Simulation summary

| Formula | Space group | System | Theory | Remark | Result |
|---|---|---|---|---|---|
| Zn2GeS4 | I-4 | temperature: 300, grain: 20 | Boltzmann equation in r2SCAN | - | directionally averaged lattice thermal conductivity κL at 300 K from the r2SCAN phonon BTE 11.06 W/(m·K); lowest directional κL at 300 K (r2SCAN, phonon BTE) 10.39 W/(m·K); max/min LTC anisotropy at 300 K (DFT-r2SCAN + BTE) 1.10; average relative linewidth ⟨Γ/ω⟩ at 300 K from the r2SCAN phonon Boltzmann equation 0.95 %; off-diagonal fraction κOD/κL at 300 K (BTE, r2SCAN) 0.65 %; r2SCAN orientationally averaged lattice thermal conductivity κ_lat for 20 nm grains at 300 K 2.39 W/(m·K) |
| Y₂CTe | #166 | temperature: 300 | Boltzmann equation in r2SCAN | without scattering by electrons; metallic, and in good metals electrons carry most of the heat; the lattice part leaves out scattering by electrons, so may be too high | directionally averaged lattice thermal conductivity κL at 300 K from the r2SCAN phonon BTE 6.05 W/(m·K); lowest directional κL at 300 K (r2SCAN, phonon BTE) 5.39 W/(m·K); max/min LTC anisotropy at 300 K (DFT-r2SCAN + BTE) 1.37 |
| Si₂Te | #63 | - | Boltzmann equation in r2SCAN+D4 | without scattering by electrons | directionally averaged lattice thermal conductivity κL at 300 K from the r2SCAN phonon BTE 15.61 W/(m·K); κ_lat along the lowest-conductivity axis (T = 300 K, r2SCAN+rVV10) 1.15 W/(m·K); max/min LTC anisotropy at 300 K (DFT-r2SCAN + BTE) 23.11 |
| HgSnS3 | C2221 | temperature: 300 | Boltzmann equation in r2SCAN | - | directionally averaged lattice thermal conductivity κL at 300 K from the r2SCAN phonon BTE 0.63 W/(m·K); r2SCAN phonon thermal conductivity κph in the direction of poorest heat conduction at 300 K 0.53 W/(m·K); r2SCAN anisotropy ratio (max/min) of the lattice thermal conductivity κL at 300 K 1.47; r2SCAN average phonon linewidth-to-frequency ratio at 300 K 3.8 %; off-diagonal fraction κOD/κL at 300 K (BTE, r2SCAN) 13.43 % |